At the r2SCAN level, Sr7Al4O12Te (No. 123) shows an electronic permittivity by r2SCAN of 3.90. At the r2SCAN+rVV10 level, orthorhombic AgInS2 shows a bulk modulus of 61 GPa. When AgInS2 (chalcopyrite, I-42d) is measured, the bulk modulus is 54.1 GPa. At the r2SCAN level, SrY11Zn2S10 (No. 129) shows a density of 4.73 g/cm³, an energy above competing phases of 24 meV/atom, a cohesive energy of 5.27 eV/atom and a states at Fermi level of 0.34 per eV per atom. At the r2SCAN+U+rVV10 level, LiCa2Mg12Ni4AlO20(0 1 0) surface (No. 8) (remark: from the mean of two faces 0.8 eV apart) shows a semilocal electron affinity of 1.33 eV and a semilocal ionisation energy of 4.91 eV.